With r2SCAN+rVV10, we obtain for triclinic As₃Mn₃Mo in P-1 a density of 6.90 g/cm³, an energy above competing phases of 21 meV/atom, a cohesive energy of 4.03 eV/atom and a states at Fermi level of 0.37 per eV per atom. Calculations on triclinic O₅Si₂Ti in P1 with r2SCAN+U yield a density of 2.85 g/cm³ and an energy above competing phases of 71 meV/atom. With r2SCAN, we obtain for tetragonal CaMg₃Nb₅ in P4/nmm a density of 4.97 g/cm³, an energy above competing phases of 52 meV/atom, a cohesive energy of 4.37 eV/atom and a states at Fermi level of 0.98 per eV per atom. Calculations on monoclinic Ge₃Ti in P2₁/m with r2SCAN yield a density of 5.69 g/cm³, an energy above competing phases of 75 meV/atom, a cohesive energy of 4.34 eV/atom and a states at Fermi level of 0.19 per eV per atom. Experiment gives ZnAl2Se4 (chalcopyrite type, I-4) a density of 4.37 g/cm³. Calculations on trigonal ZnAl₂Se₄ (zinc aluminum selenide) in P-3m1 with r2SCAN yield a density of 4.63 g/cm³, an energy above competing phases of 154 meV/atom and a cohesive energy of 3.52 eV/atom. Calculations on monoclinic CuMgZn₃ in Cm with r2SCAN yield a density of 6.46 g/cm³, an energy above competing phases of 30 meV/atom, a cohesive energy of 2.13 eV/atom and a states at Fermi level of 0.24 per eV per atom. With r2SCAN+rVV10, we obtain for KCaBi in P4/nmm a density of 3.99 g/cm³, an energy above competing phases of 9 meV/atom and a cohesive energy of 2.76 eV/atom. Calculations on orthorhombic Nb₂S₄V in Pmma with r2SCAN+rVV10 yield a density of 5.08 g/cm³, an energy above competing phases of -12 meV/atom and a cohesive energy of 5.79 eV/atom.